[r2SCAN+rVV10] CsSeS (P-1): mean Cs Bader volume = 38.6 Å^3, mean Se Bader volume = 31.7 Å^3, mean S Bader volume = 33.0 Å^3
[r²SCAN] Rh6ScSiAs3 (#187): mean Sc Bader volume = 11.4 Å^3, mean Rh Bader volume = 15.9 Å^3, mean Si Bader volume = 9.6 Å^3, mean As Bader volume = 15.7 Å^3
[r2SCAN+U] Sc3MnO7 (#4): mean Mn Bader volume = 6.6 Å^3, mean Sc Bader volume = 8.4 Å^3, mean O Bader volume = 12.2 Å^3
[r2SCAN+rVV10] MgNa2Br4 (#65): mean Na Bader volume = 9.3 Å^3, mean Mg Bader volume = 6.1 Å^3, mean Br Bader volume = 40.9 Å^3
[r2SCAN+rVV10] C17H14N2O3 (#2): mean C Bader volume = 10.0 Å^3, mean H Bader volume = 5.2 Å^3, mean O Bader volume = 17.5 Å^3, mean N Bader volume = 15.1 Å^3
[r²SCAN] AlMo3B4 (#47): mean Mo Bader volume = 14.0 Å^3, mean Al Bader volume = 6.5 Å^3, mean B Bader volume = 8.2 Å^3
[r2SCAN+rVV10] Pu2YK3Te6 (#12): mean K Bader volume = 22.3 Å^3, mean Y Bader volume = 16.7 Å^3, mean Pu Bader volume = 23.5 Å^3, mean Te Bader volume = 50.3 Å^3
[r²SCAN] Al7Ag2LaCa2 (#166): mean Ca Bader volume = 14.4 Å^3, mean La Bader volume = 23.2 Å^3, mean Ag Bader volume = 24.0 Å^3, mean Al Bader volume = 20.8 Å^3